DFT results

Calculations on chlorine at the phosphorus position in tetragonal Pt5MgP [P4/mmm, No. 123] (1 of 4 replaced) with DFT-r2SCAN yield an average DOS within approximately ±0.4 eV of the Fermi level of 0.417 states/eV per atom.
Calculations on neutral palladium on the titanium site (site 3 of 3) in tetragonal Pd3Ti5 [P4/mmm, No. 123] (calculated in a cell of 32 atoms) with DFT-r2SCAN yield an average DOS within approximately ±0.4 eV of the Fermi level of 0.991 states/eV per atom.
Calculations on barium at the strontium position in hexagonal RhSrAs [P63/mmc, No. 194] (1 of 8 replaced) with r²SCAN+SOC yield an average DOS within approximately ±0.4 eV of the Fermi level of 0.769 states/eV per atom.
With DFT-r2SCAN, we obtain for a neutral Ag vacancy in Ba2Mg3Ag [R-3m] (24-atom cell) an average DOS within approximately ±0.4 eV of the Fermi level of 0.843 states/eV per atom.
With v2-sregTM, we obtain for gold at the aluminum position in B2 AlIr [Pm-3m, No. 221] (1 of 16 replaced) an average DOS within approximately ±0.4 eV of the Fermi level of 0.192 states/eV per atom.
With DFT-r2SCAN, we obtain for a neutral ytterbium vacancy in tetragonal Ru2YbSi2 [I4/mmm, No. 139] (calculated in a cell of 25 atoms) (remark: doubtful: the average over energy may be far from the value at the Fermi level itself, and can even change the other way) an average DOS within approximately ±0.4 eV of the Fermi level of 2.627 states/eV per atom.
Calculations on rhombohedral WScMg2O6 [R3, No. 146] with r²SCAN-L yield an average DOS within approximately ±0.4 eV of the Fermi level of 0.566 states/eV per atom.
With DFT-PBEsol, we obtain for tin at the aluminum position (next to 4 N) in monoclinic Al5N4As [Cm, No. 8] (1 of 15 replaced) an average DOS within approximately ±0.4 eV of the Fermi level of 0.123 states/eV per atom.
With DFT (LDA), we obtain for a neutral Ga vacancy in BaZn3Ga [I4mm] (25-atom cell) an average DOS within approximately ±0.4 eV of the Fermi level of 0.486 states/eV per atom.
With DFT-r2SCAN, we obtain for neutral molybdenum on the titanium site (site 1 of 2) in rhombohedral Mo3NbTi4C4 [R3m, No. 160] (calculated in a cell of 24 atoms) an average DOS within approximately ±0.4 eV of the Fermi level of 0.742 states/eV per atom.
With DFT-r2SCAN, we obtain for a neutral platinum vacancy (13-fold site) in trigonal ordered Sr0.5Ca0.5Pt4B [P-31m, No. 162] (calculated in a cell of 36 atoms) an average DOS within approximately ±0.4 eV of the Fermi level of 0.439 states/eV per atom.
With DFT-r2SCAN, we obtain for Y4Ga3Al [Pmm2] an average DOS within approximately ±0.4 eV of the Fermi level of 0.709 states/eV per atom.
Calculations on silver at the manganese position (next to 4 Co and 4 Mn) in XA-type GaCoMn2 (1 of 16 replaced) with DFT-r2SCAN yield an average DOS within approximately ±0.4 eV of the Fermi level of 0.402 states/eV per atom, a spin polarization around the Fermi energy of -4.98 %, a total magnetization of the cell of 63.82 Bohr magnetons and a maximum spin magnetic moment on a single atom of 3.752 Bohr magnetons.
Calculations on a neutral K vacancy in K2AgVCl6 [P-3m1] (30-atom cell) with DFT-PBEsol yield an average DOS within approximately ±0.4 eV of the Fermi level of 0.422 states/eV per atom, a spin polarization around the Fermi energy of 98.48 %, a total magnetization of the cell of 5 Bohr magnetons and a maximum spin magnetic moment on a single atom of 1.556 Bohr magnetons.
Calculations on cobalt at the rhodium position (site 4 of 4) in tetragonal ZnRh9W2 [P4/mmm, No. 123] (Co doping level: 5.56%) with r²SCAN+SOC yield an average DOS within approximately ±0.4 eV of the Fermi level of 0.753 states/eV per atom.
Calculations on monoclinic Hf3PTe3 [P21/m, No. 11] with r²SCAN+D3(BJ)-ATM+SOC yield an average DOS within approximately ±0.4 eV of the Fermi level of 0.350 states/eV per atom.